Calculations on C11H21N3 (space group Cc) with r2SCAN with spin–orbit coupling yield a spin splitting ΔE_VB of 0.00 meV and a conduction-band spin splitting of 0.00 meV.
With r2SCAN with spin–orbit coupling, we obtain for Cd2Sr2KSb3 (space group Pnma) a spin splitting ΔE_VB of 0.00 meV, a spin-splitting coefficient α_VB of 0.00 eV Å, a conduction-band spin splitting of 0.00 meV and a CB spin-splitting coefficient α of 0.00 eV Å.
With r2SCAN with spin–orbit coupling, we obtain for C11H11CdN3O8 (space group P-1) a spin splitting ΔE_VB of 0.00 meV, a spin-splitting coefficient α_VB of 0.00 eV Å, a conduction-band spin splitting of 0.00 meV and a CB spin-splitting coefficient α of 0.00 eV Å.
Calculations on C13H14N4S (space group Pc) with r2SCAN with spin–orbit coupling yield a spin splitting ΔE_VB of 5 meV, a spin-splitting coefficient α_VB of 0.05 eV Å and a conduction-band spin splitting of 0.00 meV.
Calculations on BaCuH3 (space group Cmc21) with r2SCAN with spin–orbit coupling yield a spin splitting ΔE_VB of 0.00 meV, a spin-splitting coefficient α_VB of 0.06 eV Å and a conduction-band spin splitting of 0.00 meV.
With r2SCAN with spin–orbit coupling, we obtain for NaYAs2O7 (space group C2) a spin splitting ΔE_VB of 1 meV and a conduction-band spin splitting of 0.00 meV.
With r2SCAN with spin–orbit coupling, we obtain for TcK2N3 (space group Cmcm) a spin splitting ΔE_VB of 0.00 meV, a spin-splitting coefficient α_VB of 0.00 eV Å, a conduction-band spin splitting of 0.00 meV and a CB spin-splitting coefficient α of 0.00 eV Å.
With r2SCAN with spin–orbit coupling, we obtain for Ag3Y2SbSe6 (space group C2/m) a spin splitting ΔE_VB of 0.00 meV, a spin-splitting coefficient α_VB of 0.00 eV Å, a conduction-band spin splitting of 0.00 meV and a CB spin-splitting coefficient α of 0.00 eV Å.